First-principles data

When Hg3 Mg1 S3 Se1 (space group No. 25) is calculated with r²SCAN+rVV10, the atomic volume is 25.6 Å³/atom.

We ran r2SCAN on Cu1 K1 Se1 (space group No. 194) and found that its calculated density is 4.18 g cm⁻³, its ΔE vs. competing phases is 13 meV per atom and its energy of cohesion is 3.23 eV/atom.

When F48 Li1 Na15 Rh8 (space group No. 143) is calculated with HSE06, the theoretical E_gap is 1.98 eV.

We ran r2SCAN on Hg1 La2 O6 Ti1 (space group No. 14) and found that its bulk modulus B is 151 GPa.